{"compound": "C12H16CdN2O8", "space_group": "No. 12", "system": "pressure: 1.5 GPa", "method": "r2SCAN+D3(BJ)-ATM", "remark": "doubtful", "hole effective mass (harmonic mean over directions) [m₀]": 3.868}
{"compound": "Sc2GeO5", "space_group": "No. 15", "system": "uniaxial strain ε = +1% along [010]", "method": "DFT (PBEsol)", "remark": "doubtful", "hole effective mass (harmonic mean over directions) [m₀]": 2.688}